crystal, space group, method, remark, B/G, longitudinal sound velocity v_L [km/s], shear-wave speed c_s [km/s], average sound velocity [km/s], Debye temp. [K], lower limit of lattice thermal conductivity [W/(m K)]
TaNb14Pd, "Cmmm, orthorhombic", r²SCAN, "metallic, and in good metals electrons carry most of the heat", 4.43, 5.02, 2.09, 2.36, 270, 0.75
ZnSnTeO6, "P-31c, trigonal", r²SCAN, -, 2.50, 5.77, 2.95, 3.30, 433, 1.3
SrLa5In4, "P4/mmm, tetragonal", r²SCAN, "metallic, and in good metals electrons carry most of the heat", 2.11, 3.12, 1.68, 1.88, 171, 0.34
VOs, "Pm-3m, cubic", r²SCAN, "metallic, and in good metals electrons carry most of the heat", 2.08, 5.75, 3.11, 3.47, 432, 1.2
LaY2Co2B2N3, "I4/mmm, tetragonal", r²SCAN, "metallic, and in good metals electrons carry most of the heat", 1.89, 6.83, 3.80, 4.23, 540, 1.5
Pt9Zn2In, "P4/mmm, tetragonal", r²SCAN, "metallic, and in good metals electrons carry most of the heat", 3.20, 4.23, 1.99, 2.24, 269, 0.74
PtSnO4, "Cmmm, orthorhombic", r²SCAN, -, 3.04, 5.99, 2.87, 3.22, 425, 1.3
PtAgAu, "C2/m, monoclinic", r²SCAN, "metallic, and in good metals electrons carry most of the heat", 4.18, 3.62, 1.54, 1.74, 203, 0.57